Within r2SCAN, orthorhombic Zn3GeS2Se2 in Cmmm, #65 is found to have a N(E) within ~0.2 eV of E_F of 0.097 states/eV per atom.

Within GAM, cubic CaSiO3 perovskite in Pm-3m is found to have an E_f of -2.40 eV per atom. In experiments on CaSiO3 (β, P-1), the formation enthalpy is -1635.7 kJ/mol (298 K).

Within r2SCAN, YCu2BiO2Se2 in Cmm2 (at 15 GPa) is found to have a distance from yttrium to the furthest atom in its first coordination sphere of 2.235 angstrom and a volumetric change of -11.97 %.

Within r2SCAN, hexagonal Ni3YSi2 in P6/mmm, #191 is found to have a density ρ of 6.468 g cm⁻³, a mean NN distance of 2.436 angstrom, a unit cell dimension a of 5.158 angstrom, a unit-cell parameter c of 3.579 angstrom and a mean Ni-site bond distance (CN = 4) of 2.328 angstrom.

Within HSE06+D3, triclinic C16H22Br6F2N2Si in P-1, #2 is found to have an effective mass of electrons of 2.02 m_0.

Within r2SCAN, tetragonal AlSn3La12 in P4/mmm, #123 is found to have an atomic volume of 31.9 Å^3/atom.

monoclinic Ge2H12B2N2 in P21/c, #14 was studied in r2SCAN+rVV10, where its effective mass of electrons equals 0.74 m_0.

Within PET-OMat-S (machine-learned potential), orthorhombic Ti2SiGe in Pmc21, #26 is found to have an atomic volume of 15.6 Å^3/atom.

tetragonal Cu2NiTi in P4/nmm, #129 was studied in HSE06, where its N(E) within ~0.2 eV of E_F equals 0.357 states/eV per atom, its elastic stiffness c11 equals 176.1 GPa, its elastic stiffness c12 equals 176.7 GPa, its elastic stiffness c13 equals 101.6 GPa, its elastic stiffness c33 equals 254.8 GPa and its elastic stiffness c44 equals 68.62 GPa.

Within B3PW91, CuGaTeS in Cc (+2% biaxial strain in the (001) plane) is found to have a computed electronic band gap of 1.83 eV.

SrPbCo4C4 in I422 was studied in r2SCAN, where its E_f equals 0.44 eV per atom.

Within DD-r2SCANH, tetragonal perovskite ZrSrO3 is found to have a computed electronic band gap of 6.03 eV.

Within SevenNet-0 (machine-learned potential), orthorhombic BiCN2F in Cmcm, #63 is found to have a lowest zone-centre optic mode frequency (negative when imaginary) of -49.03 1/cm.

tetragonal Mg2Sr2SiGe in P4mm, #99 was studied in PBEsol, where its N(E) within ~0.4 eV of E_F equals 0.168 states/eV per atom.

Within optPBE-vdW, monoclinic BiAs3Te6 in P21/m, #11 is found to have an effective mass of electrons of 0.18 m_0.

Within SevenNet-0+D3(BJ) (machine-learned potential), triclinic P4SO7 in P-1, #2 is found to have an atomic volume of 15.4 Å^3/atom.

tetragonal TlNaKPO4 in I-4, #82 was studied in PBEsol, where its atomic volume equals 15.7 Å^3/atom.

Within MACE-MPA-0 (machine-learned potential), La4Al2O in I4/mmm is found to have a compression modulus of 50 GPa.

Within SevenNet-0 (machine-learned potential), tetragonal Be4CsSb3 in P4/mmm, #123 is found to have an atomic volume of 23.5 Å^3/atom.

monoclinic SnGe in C2/m, #12 (-3.6% biaxial strain parallel to (010), zero out-of-plane strain) was studied in GFN1-xTB (tight binding), where its ΔE vs. the undeformed cell equals 60.66 meV atom⁻¹ and its mean biaxial stress (tension positive) equals -15.05 GPa.

La2AuHgSi2 in P-6m2 was studied in SevenNet-0 (machine-learned potential), where its E_f equals -0.70 eV per atom.

orthorhombic POCl3 in Pmn21, #31 (under 3 GPa) was studied in rev-vdW-DF2, where its atomic volume equals 22.3 Å^3/atom.

CaYSe2 in P63/mmc was studied in r2SCAN, where its atomic volume equals 25.1 Å^3/atom.

rhombohedral Ga4PBi3 in R3m, #160 was studied in PET-MAD-S 1.6 (machine-learned potential), where its Voigt–Reuss–Hill shear modulus equals 27.48 GPa, its modulus of elasticity (Hill average) equals 69.09 GPa, its elastic stiffness c11 equals 86.02 GPa, its elastic stiffness c12 equals 29.85 GPa, its elastic stiffness c13 equals 24.16 GPa and its elastic stiffness c33 equals 98.82 GPa.

Within optPBE-vdW, rhombohedral MoHf4 in R-3m, #166 is found to have a N(E) within ~0.2 eV of E_F of 0.890 states/eV per atom.

tetragonal GaIr2Fe4Ge in P-4m2, #115 was studied in vdW-DF-cx, where its magnetization M equals 1.24 μB/atom.

Within MS0, monoclinic SiO2 in P21, #4 (+3% [100]/[010] shear strain) is found to have a harmonic average of the effective mass of holes over crystal directions of 3.280 m_0, a ΔE vs. the undeformed cell of 1.241 meV atom⁻¹ and a shearing stress of 0.835 GPa.

orthorhombic Ni7Co2Mn3 in Pmmm, #47 was studied in MACE-MPA-0 (machine-learned potential), where its atomic volume equals 11.4 Å^3/atom.

Within PBEsol+D3(BJ)-ATM, hexagonal AlNb2N in P63/mmc, #194 is found to have a N(E) within ~0.2 eV of E_F of 0.278 states/eV per atom.

trigonal MoVTiN3 in P3m1, #156 was studied in PBEsol, where its E_f equals -1.12 eV per atom.

rhombohedral Al2Hf5N3 in R-3m, #166 (+0.5% [11-20] uniaxial strain) was studied in HSE06, where its computed electronic band gap equals 0.00 eV.

ScSe2 in Pmmn was studied in r2SCAN, where its atomic volume equals 20.4 Å^3/atom.